Within r2SCAN ΔSCF on r2SCAN+rVV10 geometries, a Ti atom (bonded to 4 N, and to O of the surface) of intact adsorbed Ti(NMe2)4 on Ru(0001), with a quarter layer of O in hcp hollows (2×2) (coverage 0.99 per nm²) (remark: its lab check passed, but had no case like this; its calibration, in a metal, may not carry over; less sure for a transition metal in a compound) is found to have a Ti 2p3/2 core-level binding energy relative to E_F (calibrated against one experimental peak) of 455.46 eV. Within optB88-vdW//r2SCAN+rVV10, bis(cyclopentadienyl)dimethylhafnium adsorbed on a full inhibitor layer of 3-hexyne (bound by hexyne → C6H9* + ½ H2; 3.4 per nm²), less one molecule per cell, on clean W(110) surface (1.48 nm² surface unit cell) (remark: not checked against measurements) is found to have a molecular E_ads, negative for exothermic adsorption of -0.94 eV. Within scalar-relativistic PBE0, an isolated Br⁰–Br⁰ atom pair (lowest state found, head-on (180° c.m. scattering), c.m. energies) (remark: not checked against measurements) is found to have a distance of closest approach r_0 at E = 1000 eV of 0.616 angstrom and a distance of closest approach r_0 at E = 3000 eV of 0.4309 angstrom. an MFM capacitor at V = 0 (film: Pca21 ZrO₂ (111), both electrodes: WN (0001) with N termination) (6 cation layers thick, NiAs-type WN strained to match the film, abrupt interfaces, single domain, polarization referenced to cubic fluorite) was studied in HSE06 band edges on the r2SCAN+rVV10 line-up (remark: this method missed its lab check; an electrode reconstructed), where its electron barrier height for polarization directed away from the interface equals 4.06 eV, its n-type SBH (polarization into the interface) equals 3.15 eV, its φ_Bp at the interface where P points from the electrode into the film equals 1.37 eV and its p-type SBH (polarization into the interface) equals 2.29 eV.